Calculations on RbNa$_2$SbSeS$_3$ (Cm) (constrained to the CsNa$_2$SbSeS$_3$ lattice) with DFT (r2SCAN) (remark: without LO-TO splitting) yield a highest-frequency Γ mode without LO–TO splitting of 368 cm⁻¹. With GFN1-xTB (tight binding), we obtain for ordered PbS$_{0.25}$Se$_{0.5}$Te$_{0.25}$ (R3m) (remark: without LO-TO splitting) a highest-frequency Γ mode without LO–TO splitting of 268 cm⁻¹. With PET-OMat-S (machine-learned potential), we obtain for VCr$_3$B$_2$ (Fmm2) (uniaxial [001] strain of +1.6%) (remark: without LO-TO splitting) a highest-frequency Γ mode without LO–TO splitting of 639 cm⁻¹. With DFT (r2SCAN), we obtain for HfPtNiZn (F$\bar{4}$3m) (+2% biaxial strain parallel to (111)) (remark: without LO-TO splitting) a highest-frequency Γ mode without LO–TO splitting of 184 cm⁻¹.